BaVCl6 (space group R-3) (up-up-down spin configuration) was studied in BLYP, where its largest local spin magnetic moment μ_spin equals 0.901 μ_B and its energy relative to the ferromagnetically initialized solution equals 5.423 meV per V atom.

Within r2SCAN, Fe7Ru3PdNi3 (space group P4mm) (remark: doubtful) is found to have a volume of 12.3 Å³/atom.